First-principles data

1. RuCl4 + SiH4 → Ru(SiH3)Cl3 + HCl (silylation, gas phase): ωB97X-D3(BJ) (remark: a ground state's spin is unsure; a species has a lower, rearranged form) ΔrS(298 K, 1 bar) 28.9 J/(mol K), ΔZPE of reaction -0.1 kJ mol⁻¹
2. gaseous GeClI, name: chloroiodogermylene: ωB97X-D3(BJ) Hirshfeld charge of the germanium atom 0.32 e, Hirshfeld charge of the chlorine atom -0.18 e, Hirshfeld charge of the iodine atom -0.14 e
3. non-crystalline In–Ga–Zn oxide with [In]:[Ga]:[Zn] = 1:1:4, O atom (bonded to 2 In and 2 Zn; 3.62 Å from the defect) at interstitial H (charge -1; as a hydroxyl; nearest metals Ga at 2.5 Å, Zn at 2.6 Å, Zn at 2.6 Å, In at 2.6 Å and Zn at 2.7 Å): DFT-r2SCAN (remark: not checked against measurements; a learned potential made the glass; it may ionize in a larger cell; metals trap two of the electrons, and in HSE06 such forms are almost never as stable as charge +1; without the cell's charged background, about 0.2 eV higher per unit of positive charge; with the core hole its sign may differ) initial-state O 1s core-level binding energy shift relative to the O average in the defect-free film 0.70 eV, O 1s BE shift (initial state only, same atom, defective minus pristine) -0.08 eV
4. fcc Rh(111) / D022 Al3Nb(112) junction, listed bottom to top, common cell with 13:3 surface unit cells, peak strain 2.4%, successive crystals' close-packed directions rotated 21°: DFT-r2SCAN (remark: an idealized interface) lower rhodium net Bader charge per unit area -10.1 e/nm², net Bader charge per area of the upper Al3Nb 10.1 e/nm²
5. Pca2₁ HfO2 with 12.5% Ce on the cation sites, at zero stress, one Hf28Ce4O64 SQS realization, spatially uniform switching, roles of polar and spacer layers exchanged: r²SCAN+rVV10 (remark: this method missed its lab check; another path to the same state is lower; real films switch at far lower fields) intrinsic coercive field from max. dE/dP along the path, forward switching 15.2 MV/cm, ideal coercive field from the steepest point of the switching energy profile, backward 14.4 MV/cm
6. Al7BN8 (Cm), Ta on B's site, an ordered alloy: r²SCAN with HSE06 band edges max. stable charge state q 2 e
7. gas-phase reaction InF3 + H2S → InF2(SH) + HF: ωB97M-V//PBE0-D3(BJ) (remark: not checked against measurements; the saddle lies below the separated products; the reactants first form a complex; the barrier from the reactants' complex may be much higher) one-step barrier height in enthalpy at 298 K with respect to the free reactants -53.8 kJ mol⁻¹, ΔG‡ (298 K, 1 bar), one step, relative to separated reactants -12 kJ mol⁻¹, ΔG‡ (500 K, 1 bar), one step, relative to separated reactants 18 kJ mol⁻¹, ΔG‡ (700 K, 1 bar), one step, relative to separated reactants 47 kJ mol⁻¹
8. bare Cu(111) surface, reaction Si2Cl6 → Si(SiCl3)Cl2* + Cl* at a full inhibitor layer of butanethiol (bound by BuSH → C4H9S* + ½ H2; 6.1 per nm²), 1.48 nm² of surface per supercell: r²SCAN+rVV10 (remark: not checked against measurements; a surface atom is drawn up, over an unknown barrier; from a constrained structure, not a true saddle; its electronic state is in doubt) TS energy relative to separated reactants 2.22 eV, activation energy from the adsorbed state 2.54 eV, increase in TS energy caused by the inhibitor, relative to the uninhibited surface, each at its best site 2.23 eV